First-principles data

Q: What does rev-vdW-DF2 give for N2H4 coadsorbed with acac on Rh(111) (acac preadsorbed at 1.3 nm⁻²) (1.57 nm² cell, acac: acetylacetonate)?
A: The minimum adsorbate–surface N–Rh distance is 2.12 Å, the longest N–H bond in the adsorbed species is 1.05 Å and the intramolecular N–N bond length of the adsorbed species is 1.47 Å.